First-principles data

When La₃Cu₂In₄ (space group C2/m, monoclinic) is calculated with r2SCAN meta-GGA, the magnetization M is 0.07 μB per atom.